{"formula": "pristine rhodium (111) substrate", "case": "surface Rh atom (bonded to 9 Rh, and to W of the adsorbate; 0.1 Å above the adsorbate-free surface's top heavy atom) beside reacted WOCl4 (split into Cl2OW (on Rh) and 2 × Cl (on Rh)), adsorption density 1.01 nm⁻²", "xc": "r²SCAN+rVV10", "remark": "other products may be lower", "shortest bond length Rh-Rh [Å]": 2.61, "longest bond length Rh-Rh [Å]": 2.79, "bond length Rh-W (to the adsorbate) [Å]": 2.33}